Formula & Symmetry & Method & Result & measured \\
\hline
orthorhombic OsWSc & Imma & r2SCAN+rVV10 & theoretical density 13.43 g cm⁻³; ΔE vs. competing phases 51 meV atom⁻¹; E$_{coh}$ per atom 7.31 eV/atom; electronic density of states at the Fermi level N(E$_{F}$) 0.74 per eV per atom & - \\
monoclinic Th$_{4}$As$_{3}$S & P2/c & r2SCAN meta-GGA & theoretical density 9.37 g cm⁻³; ΔE vs. competing phases 6 meV atom⁻¹; E$_{coh}$ per atom 6.12 eV/atom; electronic density of states at the Fermi level N(E$_{F}$) 0.59 per eV per atom & - \\
monoclinic HgAgS & C2/m & r2SCAN meta-GGA & theoretical density 7.79 g cm⁻³; ΔE vs. competing phases 3 meV atom⁻¹; E$_{coh}$ per atom 2.24 eV/atom & - \\
rhombohedral CuSi$_{15}$N$_{32}$ & R$\bar{3}$ & PBE0 & theoretical density 4.45 g cm⁻³; ΔE vs. competing phases 437 meV atom⁻¹ & - \\
C15 Pt$_{2}$Tm & - & r2SCAN meta-GGA & theoretical density 17.02 g cm⁻³; ΔE vs. competing phases 71 meV atom⁻¹; electronic density of states at the Fermi level N(E$_{F}$) 0.56 per eV per atom & - \\
triclinic Ti$_{2}$BaNa$_{4}$Si$_{10}$B$_{2}$O$_{30}$ & P$\bar{1}$ & r2SCAN meta-GGA & theoretical density 3.10 g cm⁻³; ΔE vs. competing phases -9 meV atom⁻¹; E$_{coh}$ per atom 6.23 eV/atom & Ti2BaNa4Si10B2O30 (leucosphenite, C2/m): density 3.09 g/cm³ (calculated from X-ray cell) \\
KBS2 & R-3c & r2SCAN+rVV10 & theoretical density 1.97 g cm⁻³; ΔE vs. competing phases -44 meV atom⁻¹; E$_{coh}$ per atom 4.36 eV/atom & - \\
rhombohedral YKTe$_{2}$ & R$\bar{3}$m & r2SCAN+rVV10 & theoretical density 4.54 g cm⁻³; ΔE vs. competing phases -161 meV atom⁻¹; E$_{coh}$ per atom 4.22 eV/atom & - \\